DFT results

transition-state theory on optB88-vdW//r²SCAN+rVV10 (no better than guessing on published processes) run on bare TiN(100) versus amorphous SiO2 with 4.1 OH per nm², initial uptake of Mo(CO)6 with no inhibitor, 10 Pa precursor partial pressure (remark: r2SCAN+rVV10 missed its lab check on sticking probabilities; first steps on ideal surfaces, not a film's selectivity; one patch of a glass that a learned potential made; the slab has a lower form; this approach missed its lab check on selectivity; uptake on TiN(100) may be too high) finished: log10(rate on TiN(100) / rate on SiO2) at 150 °C = 7.1, log10(rate on TiN(100) / rate on SiO2) at 250 °C = 6.4